With rev-vdW-DF2, we obtain for the band of the Si-O stretch of OH bonded to Si (mixed with the motion of the slab's own bonds; the higher in wavenumber of 2 such; one mode per cell) at the reacting site before the step O-HfCl3* + H2O2 → O-HfCl2(OOH)* + HCl (earlier: HfCl4 binds at O-H and loses Cl as HCl) on α-cristobalite SiO2(101) with 4.9 single silanols per nm² (1.6 nm² cell) a mean length of the stretching bonds of 1.625 Å. Calculations on the band of the Si-Ge stretch of GeH3 bonded to Si (mixed with the motion of the slab's own bonds; one mode per cell) at the reacting site after the step Ge2H6(g) → GeH3* + GeH3* (at the two atoms of one dimer (bare Si and bare Sn)) on otherwise H-terminated Si(001)-2×1 (cell area 2.4 nm²) with r2SCAN+rVV10 (remark: the product may have lower forms) yield a mean length of the stretching bonds of 2.378 Å and a Cartesian force constant between the bond's two atoms (along the bond) of 8.5 eV/Å². Calculations on the band of the antisymmetric N-H stretch of NH2 bonded to Si (the lower in wavenumber of 2 such; one mode per cell) at the reacting site after the step N-H* + SiMe3(NMe2) → N-SiMe3* + HNMe2 on amorphous Si3N4 with 4.3 NH2/nm² and 4.3 NH/nm² (cell area 1.2 nm²) with DFT-PBEsol (remark: one small patch, and a learned potential made the glass; the product may have lower forms) yield a mean length of the stretching bonds of 1.025 Å.